Simulation summary

crystal & system & functional & remark & C_Q(⁶⁷Zn) [MHz] \\
\hline
amorphous InGaZnO4 (cooled at 3 K/ps) & Zn atom (bonded to 4 O; 3.34 Å from the defect) at interstitial H (charge -1; as a hydroxyl; nearest metals Ga at 2.5 Å, Zn at 2.5 Å, In at 2.6 Å, In at 2.6 Å and Zn at 3.3 Å) & HSE06 on r2SCAN geometries & such values missed their lab check; a learned potential made the glass; it may ionize in a larger cell; metals trap two of the electrons, and in HSE06 such forms are almost never as stable as charge +1 & -25.8 \\